{"compound": "K2AsHF6", "space_group": "P1", "system": "neutral F vacancy (site 4 of 6), 30-atom cell", "method": "DSH", "remark": "doubtful", "calculated maximum gap around the Fermi energy [eV]": 5.607}
{"compound": "Cd4HgSeTe4", "space_group": "Cm", "method": "MACE-MPA-0 (machine-learned potential)", "lowest optical phonon frequency at Γ (imaginary shown as negative) [cm^-1]": 24.44}